evGW@r2SCAN run on C8H4N2 (space group P21/c) finished: theoretical energy gap = 6.55 eV
DFT (r2SCAN) run on SrPtO3 (space group P63/mmc) finished: heat of formation = -1.62 eV atom⁻¹
optB88-vdW run on CoNi3Al2 (space group P4mm) (remark: doubtful: it includes the strain energy of another functional's geometry) finished: heat of formation = -0.35 eV atom⁻¹
r2SCAN+D3(BJ) run on GeP2O6F2 (space group P-3) finished: heat of formation = -2.41 eV atom⁻¹